Simulation summary

TASK predicts that Zn on Si's site near the interface of amorphous SiO2 on amorphous InGaZnO4 (model 2) (1.6 Å into the amorphous SiO2 from interface 2, at a site bonded to 4 O) (remark: one site in one model; shallow levels aren't counted; includes a wider rearrangement of the stack) has a stable charge state at the a-InGaZnO4 VBM of 1 e and an equilibrium defect charge in the n-type limit, EF = EC of amorphous InGaZnO4 of -2 e.